r2SCAN+rVV10 run on KCaAgSnO₄ (space group P2₁/c, no. 14) finished: B_0 = 101 GPa
r²SCAN run on Ga₉As₈N (space group P1, no. 1) finished: mean atomic volume = 21.1 A^3/atom
r²SCAN run on ScPt4Zn3 (space group P4/mmm) finished: formation energy = -0.79 eV per atom
r2SCAN+rVV10 run on Bi₂SbSe₃ (space group P3̄m1, no. 164) finished: density = 7.27 g/cm^3, energy relative to competing phases = 5 meV per atom, cohesive energy E_c = 3.03 eV per atom, D(E_F) = 0.04 per eV per atom